Simulation summary

| Crystal | System | Functional | Remark | ΔE‡ (from the start of the path) [eV] |
|---|---|---|---|---|
| otherwise H-passivated Si(001)-2×1 surface with rebonded SB steps | reaction SiHCl(g) → SiHCl* (addition to dangling bonds; the Si atom bridges the two sites) at the two atoms of the upper terrace's last dimer (bare Si and bare Si), surface cell area 4.73 nm² | r2SCAN+rVV10 | this method missed its lab check on barriers; no saddle was found | 0.00 |